Simulation summary

orthorhombic Ca1 Pb2 Te3 (Immm) by DFT (PBEsol) → cell length a 4.527 Å, lattice constant b 6.402 Å, c lattice constant 13.62 Å, density ρ 7.044 g/cm^3, mean nearest-neighbour distance 3.186 Å
Hf2N (P-3m1) by DFT (r2SCAN) → cell length a 3.227 Å, c lattice constant 5.158 Å, density ρ 13.24 g/cm^3, mean nearest-neighbour distance 2.258 Å
monoclinic ordered AgInSe₀.₅S₁.₅ (C2), +1.5% (001) biaxial strain by hybrid DFT (HSE06) → cell length a 13.11 Å, lattice constant b 6.034 Å, c lattice constant 5.902 Å, density ρ 4.968 g/cm^3, mean nearest-neighbour distance 2.525 Å, shortest S nearest-neighbour distance 2.490 Å
monoclinic ordered In₀.₅Ga₀.₂₅Al₀.₂₅P (Cm), -1.2% (100) biaxial strain by DFT (r2SCAN) → cell length a 13.45 Å, lattice constant b 3.970 Å, c lattice constant 6.873 Å, density ρ 4.135 g/cm^3, mean nearest-neighbour distance 2.401 Å, shortest In nearest-neighbour distance 2.491 Å